First-principles data

WGeSi [I4mm], (100) surface, 8.1 Å film; MS2 (remark: doubtful: it includes the strain energy of another functional's geometry); E_surf 2.6 J/m^2